DFT results

Crystal, Space group, System, Theory, Remark, Result
CoPt3Ni4, Imm2, -1% biaxial strain in the (100) plane, PBEsol+DMFT, -, maximum dynamically screened moment of a d shell in the paramagnetic state 1.418 Bohr magnetons; maximum short-time (τ = 0) d-shell moment 1.827 Bohr magnetons; quasiparticle mass enhancement factor m*/mb 2.364
CrCo8, "I4/mmm, No. 139", -, PBEsol+DMFT, -, maximum dynamically screened moment of a d shell in the paramagnetic state 0.473 Bohr magnetons; maximum short-time (τ = 0) d-shell moment 2.106 Bohr magnetons; quasiparticle mass enhancement factor m*/mb 1.816
CoIrPt4Al8, "C2/m, No. 12", (010) in-plane biaxial strain of -2.4%, PBEsol+DMFT, -, maximum dynamically screened moment of a d shell in the paramagnetic state 0.096 Bohr magnetons; maximum short-time (τ = 0) d-shell moment 1.342 Bohr magnetons; quasiparticle mass enhancement factor m*/mb 1.085
Ba3SrFe2Se9, "P3m1, No. 156", at 6 GPa, PBEsol+DMFT, not the ground state, maximum dynamically screened moment of a d shell in the paramagnetic state 2.179 Bohr magnetons; maximum short-time (τ = 0) d-shell moment 2.493 Bohr magnetons
RuFeCoGa, "P42/mmc, No. 131", -, PBEsol+DMFT, -, maximum dynamically screened moment of a d shell in the paramagnetic state 2.580 Bohr magnetons; maximum short-time (τ = 0) d-shell moment 2.800 Bohr magnetons
MnNi5Al4, "P4/mmm, No. 123", -, PBEsol+DMFT, -, maximum dynamically screened moment of a d shell in the paramagnetic state 3.531 Bohr magnetons; maximum short-time (τ = 0) d-shell moment 3.684 Bohr magnetons
RuCo3Cu, "R3m, No. 160", -, PBEsol+DMFT, -, maximum dynamically screened moment of a d shell in the paramagnetic state 0.881 Bohr magnetons; maximum short-time (τ = 0) d-shell moment 1.649 Bohr magnetons; quasiparticle mass enhancement factor m*/mb 2.104
RhNiZnGa, "F-43m, No. 216", -, PBEsol+DMFT, -, maximum dynamically screened moment of a d shell in the paramagnetic state 0.078 Bohr magnetons; maximum short-time (τ = 0) d-shell moment 1.103 Bohr magnetons; quasiparticle mass enhancement factor m*/mb 1.217
CrFe5Al2, "I4/mmm, No. 139", under uniaxial strain of +2.4% in the [001] direction, PBEsol+DMFT, -, maximum dynamically screened moment of a d shell in the paramagnetic state 1.767 Bohr magnetons; maximum short-time (τ = 0) d-shell moment 2.308 Bohr magnetons
Nb4GaS8, F-43m, -, PBEsol+DMFT, -, maximum dynamically screened moment of a d shell in the paramagnetic state 0.179 Bohr magnetons; maximum short-time (τ = 0) d-shell moment 1.675 Bohr magnetons; quasiparticle mass enhancement factor m*/mb 1.161
Ti4Mo3, "Cm, No. 8", -, PBEsol+DMFT, -, maximum dynamically screened moment of a d shell in the paramagnetic state 0.183 Bohr magnetons; maximum short-time (τ = 0) d-shell moment 1.756 Bohr magnetons; quasiparticle mass enhancement factor m*/mb 1.161
Ti4MoSe8, C2/m, -, PBEsol+DMFT, -, maximum dynamically screened moment of a d shell in the paramagnetic state 1.386 Bohr magnetons; maximum short-time (τ = 0) d-shell moment 2.113 Bohr magnetons
Cr5Co, "Cmmm, No. 65", using the V5Co cell parameters, PBEsol+DMFT, -, maximum dynamically screened moment of a d shell in the paramagnetic state 0.989 Bohr magnetons; maximum short-time (τ = 0) d-shell moment 2.215 Bohr magnetons; quasiparticle mass enhancement factor m*/mb 2.198
CrRhNi6, P4/mmm, -, PBEsol+DMFT, -, maximum dynamically screened moment of a d shell in the paramagnetic state 2.118 Bohr magnetons; maximum short-time (τ = 0) d-shell moment 2.853 Bohr magnetons; quasiparticle mass enhancement factor m*/mb 2.312
TaAu2Pd, "Pmmn, No. 59", using the TaPt2Pd cell parameters, PBEsol+DMFT, -, maximum dynamically screened moment of a d shell in the paramagnetic state 0.000 Bohr magnetons; maximum short-time (τ = 0) d-shell moment 0.785 Bohr magnetons; quasiparticle mass enhancement factor m*/mb 1.004
ThCr2Si2-type SmCo2P2, -, "uniaxially strained by +1.6% along [001], zero transverse strain", PBEsol+DMFT, -, maximum dynamically screened moment of a d shell in the paramagnetic state 0.379 Bohr magnetons; maximum short-time (τ = 0) d-shell moment 1.394 Bohr magnetons; quasiparticle mass enhancement factor m*/mb 1.709